Computed values

| compound | space group | case | theory | CBM depth below vacuum [eV] |
|---|---|---|---|---|
| LiCaGaAs2 | P3m1 | (11-20) surface, 6.2 Å film | LDA | 3.9 |